Computed values

- GaP (gallium monophosphide), gallium vacancy adjacent to nitrogen incorporated on the phosphorus sublattice, charge -1, spin 1, about C3v symmetry, nucleus: P with 4 Ga at 2.36 to 2.39 Å, 3.93 Å from the atom with the most spin, mean of 6 alike: DD-PBE0 on HSE06 geometries (remark: the isotropic part lacks core polarization) isotropic hfcc a(³¹P) 13.2 MHz, anisotropic part of the ³¹P hyperfine tensor, (A∥ − a_iso)/2 8.16 MHz